Computed values

compound	symmetry	system	experiment	functional	remark	result
Li4NiHg2Sn	R3m	ε_[0001] = -0.8%, uniaxial	-	WC	-	calculated band gap 0.00 eV
Ga2PAs	P3m1	P3m1 order with 33% unlike pairs	GaP0.5As0.5 (alloy, F-43m): band gap 2.05 eV	PBE0@PBE	-	calculated band gap 2.51 eV
ordered Si0.5Ge0.5C	P-6m2	-	-	rev-vdW-DF2	without LO-TO splitting	highest optical phonon frequency at Γ 910 cm⁻¹
Al2NP	Amm2	-	-	vdW-DF-C09	-	volume per atom 14.5 Å3/atom